1. gallium dangling bond back-bonded to three N atoms with an Br atom added, near the interface of Si3N4 on the polar faces of GaN, d = 0.6 Å into GaN, interface 1: Ga-polar GaN(0001)/Si3N4: HISS (remark: one site in one model; the site was built around H, so may be tight; a lower structure may be missing; the passivant also bonds to other atoms; not checked against measurements) binding energy (positive if bound) relative to a free Br atom (charge 0 before and after) 2.22 eV, binding energy (positive if bound) relative to a free Br atom (Fermi level at mid-gap of GaN) 1.13 eV
2. silicon dangling bond back-bonded to three O atoms with an Br atom added, near the interface of SiO2 on silicon(110), 4.3 Å into the a-SiO2 from interface 2: HISS (remark: one site in one model; the site was built around H, so may be tight; a lower structure may be missing; not checked against measurements) binding energy (positive if bound) relative to a free Br atom (charge 0 before and after) 3.89 eV, binding energy (positive if bound) relative to a free Br atom (Fermi level at the VBM of Si) 2.80 eV, binding energy (positive if bound) relative to a free Br atom (Fermi level at mid-gap of Si) 3.51 eV, binding energy (positive if bound) relative to a free Br atom (Fermi level at the CBM of Si) 3.89 eV